Simulation summary

Task: estimate the LDA result for a neutral bismuth interstitial in tetragonal CsRbCa2Bi2 [No. 99] (24-atom supercell, referenced to the pure elements) (remark: doubtful: it includes the strain energy of another functional's geometry).
Answer: formation energy 0.8 eV

Q: What does HSE06+D3 give for monoclinic CuAlTe2 [No. 6] (remark: doubtful)?
A: The computed smallest direct gap is 1.437 eV.
Experiment gives CuAlTe2 (I-42d) a band gap of 2.06 eV (approximate).

Q: What does HSE06 give for monoclinic Ga3AlP2As2 [No. 6]?
A: The mean electron effective mass is 0.15 electron masses.

Task: estimate the HSE06 result for a neutral oxygen-site vacancy (site 2 of 3) in orthorhombic HfSn3O8 [No. 71] (24-atom host supercell).
Answer: computed widest gap near the Fermi level 2.191 eV and computed gap between filled and empty levels 2.191 eV